{"compound": "titanium azide trichloride (Ti(N₃)Cl₃)", "space_group": "P1̄", "method": "HSE", "calculated bandgap energy [eV]": 3.55}
{"compound": "KNa₂AgBr₄", "space_group": "Cmcm", "method": "HSE", "calculated bandgap energy [eV]": 4.15}
{"compound": "Li2Mn3F8", "space_group": "P-1", "method": "HSE", "calculated bandgap energy [eV]": 5.02}
{"compound": "HfTi₂Mo", "space_group": "P4/mmm", "method": "r²SCAN", "calculated bandgap energy [eV]": 0.00}
{"compound": "Ag8GeS6", "space_group": "Pna21", "method": "HSE", "calculated bandgap energy [eV]": 1.54, "experimental value": "band gap = 1.39 eV (single crystal, photocurrent quantum yield spectra)"}
{"compound": "Sc₂Fe₃Ge", "space_group": "P6₃/mmc", "method": "r²SCAN", "calculated bandgap energy [eV]": 0.00}
{"compound": "Cs5FeO4", "space_group": "P21/c", "method": "HSE", "calculated bandgap energy [eV]": 2.97}
{"compound": "BaCeGeO₅", "space_group": "C2/c", "method": "r²SCAN", "calculated bandgap energy [eV]": 2.49}